First-principles data

At the r2SCAN level, RbBaAlF6 (F-43m, No. 216) shows a formation energy of -3.8 eV/atom.
At the r2SCAN+rVV10 level, PdSeS (Cc) shows a formation energy of -0.3 eV/atom.
According to PBE, cubic double perovskite Sr2CrOsO6 has a formation energy of -2.1 eV/atom.
According to r2SCAN, Ca3Ir8B6 (Fmmm, No. 69) has a formation energy of -0.7 eV/atom.
At the PBE level, sodium orthothioborate (P-1, No. 2) shows a formation energy of -1.0 eV/atom.
At the PBE level, Y3Ni (Pnma, No. 62) shows a formation energy of -0.2 eV/atom.
According to r2SCAN, Li3Al2H8(BH4) (P2_1, No. 4) has a formation energy of -0.2 eV/atom.
At the r2SCAN+rVV10 level, Be11SiB2C4 (Pmmn, No. 59) shows a formation energy of -0.2 eV/atom.
According to r2SCAN+rVV10, Zn2SiS4 (I-4) has a formation energy of -0.9 eV/atom.
At the r2SCAN level, Ta6Zn17 (P-3m1, No. 164) shows a formation energy of -0.1 eV/atom.
At the PBE level, La2BiI (P6_3/mmc, No. 194) shows a formation energy of -1.1 eV/atom.
According to r2SCAN, Th3Pt3Bi4 (I4mm, No. 107) has a formation energy of -0.7 eV/atom.
At the r2SCAN+U level, Cr2VO4 (I4_1md, No. 109) shows a formation energy of -2.2 eV/atom.
At the r2SCAN+U level, NaBaFe4O8 (P-31m) shows a formation energy of -1.8 eV/atom.
According to PBE, YCo2B6 (Pmma, No. 51) has a formation energy of -0.4 eV/atom.
According to r2SCAN, quaternary Heusler FeCoRuSi has a formation energy of -0.4 eV/atom.
According to HSEsol, LuGeCl7 (R-3, No. 148) has a formation energy of -1.7 eV/atom.
At the r2SCAN level, barium triselenide (P-42_1m, No. 113) shows a formation energy of -1.2 eV/atom.
According to r2SCAN, Ba2AuO3Br (Cmcm, No. 63) has a formation energy of -1.9 eV/atom.
At the r2SCAN level, TmScTeS2 (Imm2, No. 44) shows a formation energy of -2.0 eV/atom.
At the HSEsol level, RbZnAuSe2 (Cmme) shows a formation energy of -0.8 eV/atom.
At the PBE level, CsGaO2 (I-42d, No. 122) shows a formation energy of -1.7 eV/atom.
According to r2SCAN, Li8Sb2Te (Immm, No. 71) has a formation energy of -0.8 eV/atom.
According to r2SCAN, MgAu6Sb (P4/mmm, No. 123) has a formation energy of -0.2 eV/atom.